Calculated properties

When HfGe$_{2}$Si$_{3}$N$_{8}$ in R$\bar{3}$m is calculated with B1WC, the theoretical maximum bandgap in the neighbourhood of the Fermi energy is 2.209 eV and the theoretical highest occupied to lowest unoccupied eigenvalue gap is 2.209 eV.

We ran PET-MAD-S 1.6 (machine-learned potential) on AgLa$_{2}$As in Cmcm and found that its lowest optical phonon frequency at Γ (imaginary shown as negative) is 17.67 1/cm.

We ran DFT (r2SCAN) on the (001) surface of YZn2Ge2 in Cmcm (7.9 Å film) and found that its density of states within about 0.2 eV of the Fermi energy is 0.379 states/eV per atom.

When Ru$_{3}$Ta$_{3}$GeSi$_{2}$ in P$\bar{6}$2m is calculated with optB88-vdW, the density of states within about 0.4 eV of the Fermi energy is 0.629 states/eV per atom.

We ran hybrid DFT (HSE06) on the (100) surface of SrMg2O3 in Immm (5.0 Å film) and found that its IP is 4.92 eV.

We ran hybrid DFT (HSE06) on Fr$_{2}$GeP$_{2}$ in Ibam and found that its ΔE$_{f}$ is -0.38 eV atom⁻¹.

When Ti$_{2}$UO$_{6}$ (1 1 0) in C2/m (3.4-Å-thick slab) is calculated with hybrid DFT (HSE06), the IP is 5.42 eV.

When a Pt substitutional on Fe (PtFe) in spinel Fe$_{2}$MnO$_{4}$ in Fd$\bar{3}$m (on 1 of 8 sublattice sites) is calculated with DFT (r2SCAN), the ΔE$_{sub}$ is 2.53 eV.